Simulation summary

With binary-encounter-Bethe (BEB) theory on G0W0 levels//ωB97X-D3(BJ), we obtain for gaseous BiS (name: bismuth monosulfide) (remark: this method missed its lab check) a maximum total EI cross section of 9.94 Å².
With r²SCAN molecular dynamics, we obtain for one impact of a neutral 25 eV F atom on Cl-Si(100)(2×1) with one Si-Cl bond on each dimer atom (normal incidence, aim point 0.1 Å from the highest-lying Si, line–atom distances 0.75 Å (Cl, 1.9 Å above top) and 0.10 Å (Si, at top), 0 K slab, depth = distance below the highest host atom, negative when above) (remark: one trajectory, not a mean) a projectile d$_{NN}$ (t = 0.6 fs) of 3.21 Å, a projectile d$_{NN}$ (t = 4.5 fs) of 2.60 Å, a projectile d$_{NN}$ (t = 8.4 fs) of 2.00 Å, a projectile d$_{NN}$ (t = 12.4 fs) of 1.45 Å, a projectile d$_{NN}$ (t = 16.3 fs) of 1.18 Å and a projectile d$_{NN}$ (t = 17.1 fs) of 1.20 Å.
With DD-PBE0 on HSE06 geometries, we obtain for the Be–O complex (Be$_\text{Si}$–O$_\text{i}$) in 4H-SiC in P6$_3$mc (4H polytype, charge -1, spin 1/2, on the quasi-cubic site of Si, about Cs symmetry, nucleus: C with 1 O at 1.36 Å and 2 Si at 1.81 Å, with the most spin) a ¹³C isotropic hyperfine parameter a$_{iso}$ of 67.4 MHz, a dipolar part of the ¹³C hyperfine interaction, (A∥ − A$_{iso}$)/2 of 66.2 MHz and a N↑ − N↓ in the atom's Voronoi cell of 0.659 electrons.
Calculations on the Mn–F complex (Mn$_\text{Ga}$–F$_\text{i}$) in GaN (charge +1, spin 1, about Cs symmetry, nucleus: Mn with 1 F at 1.85 Å and 4 N at 1.87 to 1.91 Å, part of the defect and with the most spin) with r²SCAN on HSE06 geometries (remark: may be spin-contaminated) yield a N↑ − N↓ in the atom's Voronoi cell of 2.342 electrons.
Calculations on HF$_2$⁻ attack on a SiH$_2$(GeH$_3$)-OH cluster representing SiGe with Si–O bond rupture in aqueous medium (plus 3 explicit H2O, etchant conc. 1 M, proceeding associatively) with PBE0-D3(BJ)/SMD//B3LYP-D4 (remark: this method missed its lab check) yield a Gibbs energy change ΔG for forming the prereaction complex from the separated reactants at 25 °C of 17.1 kJ/mol, a ΔG of the first intermediate (adduct) vs. separated reactants at 25 °C of 36.6 kJ/mol, a G(TS2, 2 H transfers) − G(separated reactants) at 25 °C of 40.6 kJ/mol, a second-intermediate free energy referenced to the free reactants (adduct, 25 °C) of 20.6 kJ/mol and a product-complex free energy at 25 °C, referenced to the free reactants of 2.2 kJ/mol.
With HSE, we obtain for interstitial Co in As$_2$Se$_3$ in C2/m (remark: a lower state may be missing; this method missed its lab check) a q$_{max}$ (stable charge states) of 2 e.
With r²SCAN+rVV10, we obtain for the reaction Si2H6(g) → SiH3* + SiH3* (dissociative adsorption; SiH3 goes to the Ga atom and SiH3 to the As atom) at a threefold atom at the trench's edge and the dimer atom that it bears (bare Ga and bare As) on clean GaAs(001)-β2(2×4) (2.55 nm² cell) a zero-point correction to E$_a$ from the adsorbed state of -0.04 eV, a ZPE correction to the transition state energy, referenced to the separated reactants of -0.03 eV, a ZPE correction to the adsorption energy of the unreacted adsorbed state of 0.02 eV and a ΔZPE of reaction (separated reactants → product) of 0.03 eV.
With GGA-PBEsol, we obtain for the band of the O-H stretch of hydrogen-bonded OH bonded to Hf and Si (one mode per cell) at the reacting site before the step O-HfI3* + NH3 → O-HfI2(NH2)* + HI (earlier: HfI4 binds at O-H and loses I as HI) on Q³ α-cristobalite SiO$_2$(101) surface (4.9 SiOH nm⁻²) (1.6 nm² surface cell) an average interatomic distance in the bonds that stretch of 1.002 Å.
Calculations on a Pd-for-Ga substitution in β-Ga$_2$O$_3$ (Ga site surrounded by 6 O atoms averaging 2.00 Å away, m$_{tot}$(q = 0) = 1 μB, m$_{tot}$(q = -1) = 2 μB) with r²SCAN (remark: the host also self-traps holes; from an extrapolated curve; such barriers missed their lab check, and real ones can be far lower) yield a classical barrier to hole trapping by the defect in charge state -1, from configuration-coordinate curves of 0.50 eV.
Calculations on CdTe (F-43m) with Cl on 1.56% of the Te sites (2.3×10²⁰ cm⁻³) (periodic array of neutral dopants, at the undoped r2SCAN+rVV10 lattice, no spin-orbit coupling) with r²SCAN (remark: not checked against measurements) yield a number of delocalised electrons contributed per dopant of 1.
Calculations on an H atom (of a hydroxyl; nearest O at 0.978 and 2.09 Å; its O has In at 2.19 Å (which has 5 O), In at 2.28 Å (6 O), In at 2.32 Å (5 O)) at interstitial H (charge -1; as a hydroxyl; nearest metals In at 2.4 Å, In at 2.7 Å, In at 2.7 Å, In at 3.3 Å and In at 3.4 Å) in amorphous In-Zn oxide (In:Zn = 2:1) with r²SCAN (remark: such values missed their lab check, which had only other elements; a learned potential made the glass; it may ionize in a larger cell; metals trap two of the electrons, and in HSE06 such forms are almost never as stable as charge +1) yield a ²H quadrupole coupling constant C_Q of 0.263 MHz and an EFG tensor asymmetry of 0.04.
Calculations on the loss of one H atom from adsorbed CH$_3$CH(CH$_3$)OH to the Ru(0001) surface, leaving CH$_3$CH(CH$_3$)O* and H*, at an oxygen precoverage of 9.8 atoms per nm² (supercell area of 1.02 nm²) with rev-vdW-DF2 (remark: this method missed its lab check on clean surfaces' barriers; any barrier to entering the layer is left out) yield a transition-state energy relative to the gas-phase reactant of 0.05 eV.